Simulation summary

- ordered Cd0.6Hg0.4Se (No. 160), (10-10) biaxial strain, ε = +0.5%: r2SCAN meta-GGA elastic strain energy 0.308 meV per atom, average in-plane stress (tensile positive) 0.336 GPa
- PbSiGe2 (No. 12), +3% [010] uniaxial strain, lateral dimensions fixed: HSE06 hybrid DFT elastic strain energy 8.159 meV per atom, axial stress under uniaxial loading (tensile positive) 3.254 GPa
- alpha-trisilicon tetranitride (No. 159), strained +6.75% in shear between [0001] and [11-20]: GFN1-xTB (tight binding) elastic strain energy 13.33 meV per atom, tangential stress 5.530 GPa
- WMn2Pt (P4/mmm), +0.8% uniaxial strain along [110]: PET-OMat-S (machine-learned potential) elastic strain energy 0.403 meV per atom, axial stress under uniaxial loading (tensile positive) 1.051 GPa
- CsKIn2O2 (No. 8), strained +1.2% in shear between [001] and [010]: r2SCAN meta-GGA elastic strain energy 0.203 meV per atom, tangential stress 0.209 GPa
- β-gallium monosulfide, uniaxial strain ε = -1.5% along [0001]: MACE-MPA-0+D3(BJ) (machine-learned potential) elastic strain energy 0.508 meV per atom, axial stress under uniaxial loading (tensile positive) -0.542 GPa
- B3PAsSb (No. 8), +1.6% [100] uniaxial strain, lateral dimensions fixed: r2SCAN meta-GGA elastic strain energy 3.640 meV per atom, axial stress under uniaxial loading (tensile positive) 5.130 GPa
- InGa3Te3S (No. 156), (0001) biaxial strain, ε = -1%: r2SCAN+D3(BJ) elastic strain energy 1.823 meV per atom, average in-plane stress (tensile positive) -1.010 GPa
- CaZnGa2Al (No. 119), (001) biaxial strain, ε = +3%: BEEF-vdW (remark: doubtful) elastic strain energy 11.04 meV per atom
- HfZrGe2O8 (No. 119), (100) biaxial strain, ε∥ = +3%, ε⊥ = 0: DFT (PBEsol) elastic strain energy 32.87 meV per atom, average in-plane stress (tensile positive) 13.95 GPa
- pyrite-type magnesium dioxide, (001) biaxial strain, ε = -3%: SevenNet-0 (machine-learned potential) elastic strain energy 11.86 meV per atom, average in-plane stress (tensile positive) -6.780 GPa
- zincblende carborundum, (111) biaxial strain, ε = +0.5%: r2SCAN meta-GGA elastic strain energy 0.953 meV per atom, average in-plane stress (tensile positive) 3.036 GPa
- LaBi2O4Br (No. 123), uniaxial strain ε = +0.8% along [100]: r2SCAN+D3(BJ)-ATM elastic strain energy 0.437 meV per atom, axial stress under uniaxial loading (tensile positive) 0.958 GPa
- Mg3BN3 (P4/mmm), +2.4% uniaxial strain along [001]: DFT-LDA elastic strain energy 4.692 meV per atom, axial stress under uniaxial loading (tensile positive) 6.082 GPa
- NiAs-type magnesium telluride (No. 194), (11-20) biaxial strain, ε = +3%: DFT (PBEsol) elastic strain energy 12.65 meV per atom, average in-plane stress (tensile positive) 2.549 GPa
- silicon monophosphide (SiP) (No. 164), (0001) biaxial strain, ε∥ = +2%, ε⊥ = 0: r2SCAN+rVV10 elastic strain energy 10.81 meV per atom, average in-plane stress (tensile positive) 4.084 GPa
- boron nitride (BN) (No. 42), (010) biaxial strain, ε = +2%: rev-vdW-DF2 (remark: doubtful: two programs disagree under rev-vdW-DF2) elastic strain energy 22.53 meV per atom
- ordered InSb0.75P0.25 (No. 8), +2% [001] uniaxial strain, lateral dimensions fixed: HSE06 hybrid DFT elastic strain energy 3.049 meV per atom, axial stress under uniaxial loading (tensile positive) 1.493 GPa
- montroydite (mercury monoxide) (No. 62), (001) biaxial strain, ε∥ = +2%, ε⊥ = 0: HSE06+D3 (remark: doubtful: two programs disagree under rVV10) elastic strain energy 3.301 meV per atom
- Pb4SSe2Te (No. 123), (001) biaxial strain, ε = -1%: PET-MAD-S 1.6 (machine-learned potential) elastic strain energy 2.346 meV per atom, average in-plane stress (tensile positive) -1.273 GPa
- Cs4AuHCl2 (No. 10), uniaxial strain ε = +0.5% along [010]: DFT (PBEsol) elastic strain energy 0.035 meV per atom, axial stress under uniaxial loading (tensile positive) 0.055 GPa
- NbVO5 (No. 31), (001) biaxial strain, ε = +2.4%: vdW-DF3-opt1 elastic strain energy 7.630 meV per atom, average in-plane stress (tensile positive) 3.854 GPa
- ordered CdS0.5Se0.5 (No. 160), (0001) biaxial strain, ε = +3%: r2SCAN meta-GGA elastic strain energy 12.86 meV per atom, average in-plane stress (tensile positive) 2.634 GPa
- cubic trisodium antimonide, (001) biaxial strain, ε∥ = +2.25%, ε⊥ = 0: r2SCAN meta-GGA elastic strain energy 3.095 meV per atom, average in-plane stress (tensile positive) 0.929 GPa